{"formula": "AgZn2GaS4", "case": "(100) slab, thickness ≈ 11 Å, indexed as {110} in the underlying tetragonal cell, Te substituted for the outermost S", "xc": "PBEsol", "ionization energy [eV]": 5.31}
{"formula": "TiCl2I", "sg": "Cmcm, #63", "xc": "rev-vdW-DF2", "remark": "doubtful: the cell's symmetry or starting geometry may have kept it from a lower structure", "density of states within about 0.4 eV of the Fermi level [states/eV per atom]": 1.075, "spin polarisation near the Fermi level [%]": 19.34, "largest spin moment on one atom [μB]": 0.136}
{"formula": "Hf3V2S10", "sg": "C2/m", "xc": "r2SCAN", "remark": "doubtful: it includes the strain energy of another functional's geometry", "formation energy [eV per atom]": -1.47}
{"formula": "Ti4Rh5Al(110) surface", "sg": "P4/mmm, #123", "case": "t_film = 8.2 Å", "xc": "AM05", "remark": "doubtful: it includes the strain energy of another functional's geometry", "surface energy [J/m²]": 2.33}
{"formula": "Ag3Cu2Al2(11-20) surface", "sg": "R3m, #160", "case": "t_film = 5.6 Å", "xc": "EAM (force field)", "surface energy [J/m²]": 1.23}
{"formula": "BaPd2Ge", "sg": "P63/mmc", "case": "neutral Ge vacancy, 32-atom cell", "xc": "r2SCAN", "mean outward shift of the defect site's first shell of neighbours [Å]": -0.011, "largest shift of a host atom [Å]": 0.025}
{"formula": "Mg8Pt2Ni", "sg": "C2/m", "xc": "SOGGA", "remark": "doubtful: it includes the strain energy of another functional's geometry", "formation energy [eV per atom]": -0.34}
{"formula": "TiMo6", "sg": "C2/m, #12", "xc": "r2SCAN", "volume [Å³ per atom]": 15.7}
{"formula": "Sc2TaB2", "sg": "C2/c, #15", "xc": "PBEsol", "density of states within about 0.4 eV of the Fermi level [states/eV per atom]": 0.759, "shear modulus (Hill average) [GPa]": 54.83, "Young's modulus (Hill average) [GPa]": 140.4, "highest zone-centre vibration of the computed cell [cm⁻¹]": 616.3, "Poisson's ratio (Hill average)": 0.280, "longitudinal speed of sound in a polycrystal [km/s]": 5.406}
{"formula": "Cs2TaBr4I2", "sg": "I4/mmm", "xc": "PBEsol", "remark": "doubtful: a missing or small moment may come from starting with too little spin, or none", "density of states within about 0.4 eV of the Fermi level [states/eV per atom]": 0.736}
{"formula": "Mg3La3Pt2Pd(10-10) surface", "sg": "P-62m, #189", "case": "t_film = 19.8 Å", "xc": "PBEsol", "surface energy [J/m²]": 1.11}
{"formula": "Nb2MoCu", "sg": "P4/mmm, #123", "case": "neutral antisite Cu on the Nb sublattice (Cu_{Nb}), relative to the pure elements, supercell of 32 atoms", "xc": "WC", "remark": "doubtful: it includes the strain energy of another functional's geometry", "formation energy [eV]": 1.08}
{"formula": "ScRu2Bi(110) surface", "sg": "Fm-3m, #225", "case": "t_film = 6.8 Å", "xc": "PBEsol", "surface energy [J/m²]": 1.73}
{"formula": "PtPdNi2Si4", "sg": "Pm, #6", "xc": "LAK", "remark": "doubtful: it includes the strain energy of another functional's geometry", "formation energy [eV per atom]": -0.38}
{"formula": "NbPd2", "sg": "Immm, #71", "case": "In atom occupying a Nb lattice site (In_{Nb}), site fraction 1/9", "xc": "optB88-vdW", "density of states within about 0.4 eV of the Fermi level [states/eV per atom]": 0.670}
{"formula": "Sc6MoAs2(10-10) surface", "sg": "P-62m, #189", "case": "t_film = 18.8 Å", "xc": "r2SCAN", "mean distance to the nearest neighbour [Å]": 2.781, "distance between the film's outermost nuclei [Å]": 17.29, "shortest distance between two atoms [Å]": 2.678}
{"formula": "BaCa3Pd", "sg": "P63/mmc", "case": "(10-10) surface, 14.1 Å film", "xc": "vdW-DF2", "work function [eV]": 2.79}
{"formula": "D019 Ti3Sn(10-11) surface", "case": "t_film = 10.3 Å", "xc": "HSE06", "work function [eV]": 3.46}
{"formula": "Y2Rh3Sn5", "sg": "P2_1, #4", "case": "Cd atom occupying a Sn lattice site (Cd_{Sn}) (site 5 of 5), site fraction 1/20", "xc": "HSE06", "density of states within about 0.4 eV of the Fermi level [states/eV per atom]": 0.352}
{"formula": "Mg2IrAl3", "sg": "P63/mmc", "case": "neutral Ir-on-Al antisite, 36-atom cell", "xc": "r2SCAN", "mean outward shift of the defect site's first shell of neighbours [Å]": -0.019, "largest shift of a host atom [Å]": 0.161}
{"formula": "Pb2Sn4S3Se3(10-10) surface", "sg": "P-3m1, #164", "case": "t_film = 3.6 Å", "xc": "r²SCAN+rVV10", "ionization energy [eV]": 4.86}
{"formula": "TaMoS3Te", "sg": "Pm, #6", "xc": "rev-vdW-DF2", "density of states within about 0.4 eV of the Fermi level [states/eV per atom]": 0.352}
{"formula": "HfZrW2C4", "sg": "C2/m, #12", "case": "neutral Hf vacancy (V_{Hf}), relative to the pure elements, supercell of 32 atoms", "xc": "PBEsol", "remark": "doubtful: it relaxed to a cell whose proportions differ from the given one's by over 8%", "formation energy [eV]": 4.98}
{"formula": "Ca2Ga2Al5", "sg": "P4/mmm, #123", "case": "neutral Al vacancy (V_{Al}) (12-fold site), 36-atom host supercell", "xc": "HSE12s", "density of states within about 0.4 eV of the Fermi level [states/eV per atom]": 0.287}
{"formula": "Ca4Zn3Sn", "sg": "R-3m, #166", "case": "In atom occupying a Zn lattice site (In_{Zn}) (8-fold site), site fraction 1/12", "xc": "r2SCAN", "lattice constant a [Å]": 5.246, "lattice constant c [Å]": 25.90, "mean distance from the doped site to its 8 nearest neighbours [Å]": 3.257, "change in volume per atom [%]": 1.060}
{"formula": "ZnSiO3 ilmenite(11-20) surface", "case": "t_film = 4.8 Å", "xc": "r2SCAN", "electron affinity [eV]": 3.75}
{"formula": "PtAu3", "sg": "Pmmm, #47", "case": "neutral antisite Pt on the Au sublattice (Pt_{Au}) (next to 8 Au and 4 Pt), platinum-rich, 32 atoms/cell", "xc": "r2SCAN", "formation energy [eV]": 0.18}
{"formula": "PbBi2SnO6", "sg": "R-3", "xc": "r2SCAN", "lattice constant a [Å]": 6.283, "lattice constant c [Å]": 14.36}
{"formula": "W4TeS7", "sg": "Pm", "xc": "vdW-DF2", "remark": "doubtful: it includes the strain energy of another functional's geometry", "energy of mixing from WTe2 and WS2 in the Pmn21 structure [meV/atom]": -3.574}
{"formula": "Cu4Hg2Si2Te3S5", "sg": "Pm, #6", "xc": "HSE06", "mean distance from S to its 4 nearest neighbours [Å]": 2.387, "mean distance from Te to its 4 nearest neighbours [Å]": 2.599}
{"formula": "ErPdAsP", "sg": "P4/nmm", "xc": "PBEsol", "lattice constant a [Å]": 3.889, "lattice constant c [Å]": 9.464}
{"formula": "NaSr3TaO6", "sg": "R-3c", "case": "neutral Ta-on-Na antisite, 44-atom cell", "xc": "r²SCAN+D3(BJ)-ATM", "net spin moment of the cell [μB]": 2, "largest spin moment on one atom [μB]": 0.795}